Q: What does r2SCAN give for a Li-on-C substitution in 4H-silicon carbide [P6₃mc] (4H phase, k site of the C sublattice, net charge +3, off-center relaxation of Li to a vacancy–interstitial-type geometry)?
A: The distance from Li to C (the nearest C among the neighbors of Li and of its starting site) is 1.93 Å, the stretching force constant between Li and C (the nearest C among the neighbors of Li and of its starting site) is 4.9 eV/Å², the distance from Li to C (the 2nd to 3rd nearest C among the neighbors of Li and of its starting site) is 1.95 Å, the stretching force constant between Li and C (the 2nd to 3rd nearest C among the neighbors of Li and of its starting site) is 4.3 eV/Å², the distance from Li to Si (the 2 nearest Si among the neighbors of Li and of its starting site) is 2.30 Å and the stretching force constant between Li and Si (the 2 nearest Si among the neighbors of Li and of its starting site) is 4.7 eV/Å².

Q: What does r2SCAN give for one N atom replacing one O atom in a-InGaZnO₄ (charge +1, as N bonded to an O, with O bonded to Ga at 1.89 Å, In at 2.20 Å, and N bonded to Zn at 1.95 Å, In at 2.13 Å) (remark: a learned potential made the glass; the holes would rather be in the valence band)?
A: The O-N bond length is 1.557 Å, the highest harmonic wavenumber of the defect's atoms, with the host held is 681 cm-1, the Bader charge of that O is -0.93 e and the Bader charge of that N is -0.86 e.

Q: What does r2SCAN with HSE06 band edges give for interstitial Ag in HfO2 [Pca21] (remark: a further charge may be stable; a lower state may be missing; the carriers may be the host's own)?
A: The highest stable charge is 3 e and the lowest stable charge is -1 e.

Task: estimate the RPBE//rev-vdW-DF2 result for the Ru(CH₂CHCHCH)/Ru(10-15) adsorption system (remark: the same calculation in rev-vdW-DF2 missed its lab check).
Answer: formation energy (against Ru(s), CH4(g) and H2(g)) 3.91 eV

Task: estimate the r2SCAN+rVV10 result for O₂ on mono-H-terminated Ge(100)-(2×1), both dimer atoms carrying one H each (coverage 0.78 per nm², reacted: 2 of its O on 1 Ge, inserted into a surface bond, and in the surface 1 Ge-Ge bond opened) (remark: not checked against measurements; other products may be lower).
Answer: reactive adsorption energy from the gas (negative if exothermic) -1.29 eV

Task: estimate the ωB97M-V//r2SCAN+rVV10 with a CCSD(T) cluster correction result for the reaction GeH4(g) + H* → GeH3* + H2(g) (exchange with a surface group; the molecule's Ge atom gives one of its own H atoms to the leaving group, and takes the surface's) at a surface Si atom on Si₀.₅Ge₀.₅(001) 2×1, H-covered, strained to Si, −2.0% (lateral cell area of 2.36 nm²) (remark: not checked against measurements; a lower path may exist; one random arrangement of the alloy).
Answer: activation barrier (from the adsorbed state) 2.23 eV, transition-state energy (relative to the separated reactants) 1.96 eV, reverse barrier (from the adsorbed products) 2.31 eV and overall barrier (largest rise from any state to a later one, desorption included) 2.23 eV

Q: What does r2SCAN on r2SCAN+rVV10 geometries give for the reaction Si-O + H2S → Si-SH + H-O of one molecule with one Si-O bond in non-crystalline SiO₂ (typical-bond average, N = 3) (remark: barely checked against measurements; a learned potential made the glass; probably about 0.2 eV too low, to judge by coupled cluster on molecules)?
A: The transition-state energy (relative to the free gas and the empty glass) is 2.34 eV and the activation barrier (from the molecule's lowest state beside the bond) is 2.09 eV.

Q: What does rev-vdW-DF2 give for SiH₃N(C(CH₃)(NCH₃))(CH₃) at the Co/Si-terminated CoSi(100) surface (remark: this method missed its lab check on binding energies; some starts fell apart, so it may be short-lived)?
A: The harmonic free energy of adsorption at 10 Pa (200 °C) is -1.11 eV, the harmonic free energy of adsorption at 10 Pa (300 °C) is -0.78 eV and the harmonic free energy of adsorption at 10 Pa (400 °C) is -0.45 eV.

Q: What does B2GP-PLYP-D3(BJ)//ωB97X-D3(BJ) give for the gas-phase dissociative ionization e⁻ + Ti(OEt)4 → Ti(OEt)3⁺ + OEt + 2 e⁻ (remark: not checked against measurements; a structure keeps a stray imaginary mode)?
A: The thermochemical threshold energy at 0 K is 10.43 eV.

Q: What does PBE0-D3(BJ)//ωB97X-D3(BJ) give for Cl atom loss from gaseous TiCl₃(NH₃) to form TiCl₂(NH₃) (remark: not checked against measurements)?
A: The bond dissociation energy at 0 K is 4.44 eV.

Q: What does r2SCAN+rVV10 give for the band of the Si-H stretch of SiH bonded to three Si (2 modes per cell) at the reacting site before the step BH3(g) → BH2* + H* (at two bonded surface atoms (bare Si and bare Si)) on otherwise H-passivated (110) surface of Si (A_cell = 1.3 nm²)?
A: The mean length of the stretching bonds is 1.496 Å and the Cartesian force constant between the bond's two atoms (along the bond) is 15.7 eV/Å².

Q: What does B2GP-PLYP-D3(BJ)//ωB97X-D3(BJ) give for the gas-phase dissociative ionization e⁻ + SiCl3(acac) → SiCl3⁺ + acac + 2 e⁻ (acac: acetylacetonato) (remark: not checked against measurements)?
A: The thermochemical threshold energy at 0 K is 12.05 eV.

Q: What does HSE06 + transition-state theory with a kT/h prefactor give for oxygen vacancy near the a-SiO₂/a-InGaZnO₄ interface (model 2) (0.5 Å into the amorphous InGaZnO4 from interface 2, total charge 0, reaction: among the atoms of the O vacancy + H2, a step that breaks In-Si, Zn-O and H-H and forms In-O, In-O, In-O, In-H, Zn-O, Zn-O and Si-H) (remark: one path at one site in one model; a more direct path may be much lower; not checked against measurements)?
A: The log10 of the zero-point-corrected forward rate per second (at 125 °C) is -2.0, the log10 of the zero-point-corrected forward rate per second (at 400 °C) is 4.3, the log10 of the zero-point-corrected reverse rate per second (at 125 °C) is -13.5 and the log10 of the zero-point-corrected reverse rate per second (at 400 °C) is -2.5.

Q: What does HSE06-D3(BJ)//r2SCAN+rVV10 give for the reaction O-H* + Hf(NMe2)4 → O-Hf(NMe2)3* + HNMe2 (Hf(NMe2)4 = tetrakis(dimethylamido)hafnium) at a full inhibitor layer of butanal (bound by butanal + H* → C4H9O*; 3.0 per nm²), less one molecule per cell, on hydroxylated monoclinic ZrO₂ (-111) surface with a bridging OH density of 4.5 nm⁻² (slab cell with a surface area of 1.33 nm²) (remark: not checked against measurements; an unconfirmed saddle)?
A: The transition-state energy (relative to the separated reactants) is -1.79 eV, the activation barrier (from the adsorbed state) is 0.43 eV and the shift of the transition-state energy by the inhibitor (inhibited less uninhibited surface, each at its best site) is 0.92 eV.

Task: estimate the DD-PBE0 on r2SCAN geometries result for Mo dissolved interstitially in a-Si:H with 10% H (q = +1 e, Fermi level in mid-gap, arithmetic mean over the global-minimum sites of the cells) (remark: not checked against measurements; a learned potential made the glass; charge or spin leaves the guest in some cells; an electronic state is unsure; the glass settled further in some cells).
Answer: solution energy (against a free Mo atom) -5.34 eV

Task: estimate the ωB97X-D3(BJ) result for the gas-phase abstraction Ru(C2H5)Cp(CO)2 + NH2 → Ru(CH3CH)Cp(CO)2 + NH3.
Answer: activation entropy at 298 K and 1 bar (from separated reactants, doublet path) -141.2 J/(mol K) and zero-point contribution to the activation enthalpy (from separated reactants, doublet path) -2.8 kJ/mol

Q: What does HISS give for interstitial H in amorphous In-Ga oxide (In:Ga = 1:2) (Fermi level at the conduction band minimum, against ½H2) (remark: a learned potential made the glass; not checked against measurements)?
A: The standard deviation over samples of the formation energy at the most stable site (charge +1) is 0.20 eV and the standard deviation over samples of the formation energy at the most stable site (charge -1, counting only the hydride at -1) is 0.12 eV.

Task: estimate the PBEsol on HSE06 geometries result for N on O's site next to N on O's site in alpha-Al2O3 [R-3c] (charge -1, spin 1/2, about C1 symmetry, nucleus: Al with 2 N at 1.84 to 1.99 Å and 4 O at 1.87 to 2.09 Å, 1.99 Å from the atom with the most spin).
Answer: net spin on the atom (in its Voronoi cell) 0.003 electrons

Q: What does HSE06 on r2SCAN geometries give for an O atom (bonded to 3 In and 1 Zn at 1.99 to 2.26 Å) in amorphous In-Ga-Zn oxide (In:Ga:Zn = 4:2:3) (defect-free, quenched sample 2) (remark: such values missed their lab check; a learned potential made the glass)?
A: The quadrupole coupling C_Q of ¹⁷O is 2.24 MHz.

Task: estimate the r2SCAN with a full core hole result for an O atom (neighbours Ga at 1.85 Å (which has 4 O), Ga at 1.88 Å (4 O), In at 2.12 Å (5 O); 3.12 Å from the defect) at an O vacancy (charge +2; the missing O was bonded to 1 In and 2 Ga; nearest metals Ga at 2.2 Å, In at 2.6 Å, Ga at 3.0 Å, Zn at 3.4 Å and In at 3.5 Å) in amorphous In-Ga-Zn-O (In:Ga:Zn = 1:3:2) (spectrum broadened by 1 eV, photon energies calibrated using the experimental ZnO peak) (remark: not checked against measurements; a learned potential made the glass; includes a lasting rearrangement of the glass).
Answer: peak cross-section of the O K-edge absorption (1st of 4 peaks) 0.97 Mb, peak cross-section of the O K-edge absorption (2nd of 4 peaks) 0.93 Mb, peak cross-section of the O K-edge absorption (3rd of 4 peaks) 0.90 Mb and peak cross-section of the O K-edge absorption (4th of 4 peaks) 0.45 Mb

Q: What does r2SCAN + SOC + Boltzmann transport with a constant mean free path give for molybdenum borocarbide [Cmcm] (r2SCAN cell and atomic positions, with b > a > c) (remark: not checked against measurements; the lattice has imaginary phonons at 295 K in one or more functionals)?
A: The transverse orbital magnetoresistance Δρ/ρ (averaged over three axes, with field times mean free path at 100 T nm) is 1.8 %, the transverse orbital magnetoresistance Δρ/ρ (averaged over three axes, with field times mean free path at 1000 T nm) is 47 %, the longitudinal orbital magnetoresistance Δρ/ρ (averaged over three axes, with field times mean free path at 100 T nm) is 0.80 % and the longitudinal orbital magnetoresistance Δρ/ρ (averaged over three axes, with field times mean free path at 1000 T nm) is 13 %.

Q: What does CCSD(T)//ωB97X-D3(BJ) give for the formation of the MoCl⁺/Br⁻ ion pair in electron collisions with free MoClBr molecules (remark: not checked against measurements)?
A: The thermochemical threshold energy at 0 K is 8.20 eV.

Task: estimate the CCSD(T)//ωB97X-D3(BJ) result for the gas-phase dissociative ionization e⁻ + TaCl4 → TaCl3 + Cl⁺ + 2 e⁻ (remark: not checked against measurements; a ground state's spin is unsure).
Answer: thermochemical threshold energy at 0 K 17.16 eV

Task: estimate the PBEsol on r2SCAN+rVV10 geometries result for a perovskite CaTiO₃ supercell of 8 formula units with 1 O replaced by N and another 1 by F (lowest-energy configuration found, zero stress, space group P1, pseudocubic axes with a ≤ b ≤ c) (remark: not checked against measurements).
Answer: mean Born effective charge of Ca along a 2.40 e, mean Born effective charge of Ca along b 2.44 e, mean Born effective charge of Ca along c 2.48 e, mean Born effective charge of Ti along a 6.73 e, mean Born effective charge of Ti along b 6.71 e and mean Born effective charge of Ti along c 6.35 e

Task: estimate the B2GP-PLYP-D3(BJ)//ωB97X-D3(BJ) result for the gas-phase dissociation HfF2(NH3) → HfF(NH3) + F (remark: not checked against measurements; the spin-orbit correction may lower a closed shell slightly too much).
Answer: bond dissociation energy at 0 K 6.71 eV

Q: What does transition-state theory on optB88-vdW//r2SCAN+rVV10 (no better than guessing on published processes) give for the initial uptake of MoO2Br2 with no inhibitor on H-terminated Si(100)-(2×1) (one H per dimer atom) vs. a-SiO₂ (4.1 OH/nm²) (precursor pressure of 10 Pa) (remark: r2SCAN+rVV10 missed its lab check on sticking probabilities; first steps on ideal surfaces, not a film's selectivity; one patch of a glass that a learned potential made; the limits are for a further step that takes 1 s or no time; the slab has a lower form; this approach missed its lab check on selectivity)?
A: The lower limit of log10 of the uptake rate on H-terminated Si over that on SiO2 (250 °C) is -6.8, the lower limit of log10 of the uptake rate on H-terminated Si over that on SiO2 (400 °C) is -5.6, the lower limit of log10 of the uptake rate on H-terminated Si over that on SiO2 (550 °C) is -6.6, the upper limit of log10 of the uptake rate on H-terminated Si over that on SiO2 (250 °C) is -2.5, the upper limit of log10 of the uptake rate on H-terminated Si over that on SiO2 (400 °C) is -1.8 and the upper limit of log10 of the uptake rate on H-terminated Si over that on SiO2 (550 °C) is -1.4.

Q: What does HSE06 give for a nitrogen–gallium divacancy in gallium nitride (total magnetization (μB): 1 for q = +1, 0 for q = 0) (remark: such values missed their lab check)?
A: The relaxation energy (charge +1, from the geometry of charge 0) is 0.55 eV, the Huang Rhys factor (charge +1, from the geometry of charge 0) is 13, the effective phonon energy (charge +1, along the +1/0 configuration coordinate) is 35 meV, the relaxation energy (charge 0, from the geometry of charge +1) is 0.65 eV, the Huang Rhys factor (charge 0, from the geometry of charge +1) is 15 and the effective phonon energy (charge 0, along the +1/0 configuration coordinate) is 38 meV.

Q: What does optB88-vdW//r2SCAN+rVV10 give for the reaction Hf(NEtMe)4 → C12H31HfN4* + H* (by C-H scission; Hf(NEtMe)4 = tetrakis(ethylmethylamido)hafnium) at a full inhibitor layer of butanal (bound by butanal → C4H7O* + ½ H2; 4.0 per nm²), less one molecule per cell, on clean W(110) surface (slab cell with a surface area of 1.48 nm²) (remark: not checked against measurements)?
A: The transition-state energy (relative to the separated reactants) is -0.45 eV, the activation barrier (from the adsorbed state) is 0.91 eV and the shift of the transition-state energy by the inhibitor (inhibited less uninhibited surface, each at its best site) is 2.28 eV.

Q: What does harmonic transition-state theory on rev-vdW-DF2 give for the dissociation of adsorbed NH₂NH into adsorbed NHNH and H on Rh(111) (remark: this method missed its lab check on barriers)?
A: The log10 of the forward rate constant in s⁻¹ (200 °C) is 4.4, the log10 of the forward rate constant in s⁻¹ (300 °C) is 6.0, the log10 of the forward rate constant in s⁻¹ (400 °C) is 7.1 and the log10 of the backward rate constant in s⁻¹ (300 °C, per site at unit coverages) is 6.2.

Q: What does r2SCAN+rVV10 give for polar orthorhombic (Pca21) Hf0.5Zr0.5O2 with Al on 12.5% of the cation sites and Ta on 12.5% of the cation sites (stress-free, one quasi-random Hf12Zr12Al4Ta4O64 cell, uniform polarization reversal with oxygen crossing the cation planes, through Pbcm)?
A: The volume per cation site (at the transition state) is 31.68 Å³ and the calculated band gap (at the transition state) is 3.8 eV.

Q: What does r2SCAN+rVV10//rev-vdW-DF2 give for the reaction CH2C(O)CHC(CH2)O* → CH2C(O)CHC(CH)O* + H* on Mo(321) (remark: the same calculation in rev-vdW-DF2 missed its lab check)?
A: The activation barrier from the adsorbed reactant is 0.46 eV.

Q: What does HSE06 on r2SCAN geometries give for an O atom (bonded to 1 In and 2 Ga; 3.66 Å from the defect) at interstitial H (charge +1; as a hydroxyl; nearest metals Ga at 2.3 Å, Ga at 2.6 Å, Ga at 2.6 Å, Ga at 2.7 Å and Ga at 2.9 Å) in amorphous In-Ga-O with In:Ga = 1:5 (remark: such values missed their lab check; a learned potential made the glass)?
A: The quadrupole coupling C_Q of ¹⁷O is 6.74 MHz.